DFT results

compound; space group; system; functional; acceptor ionization energy (-/0) [eV]; trap depth E_c − E_t (-/0) [eV]
CuBSeS; No. 9; Vac_{Cu}; r2SCAN with HSE06 band edges; 0.07; 2.31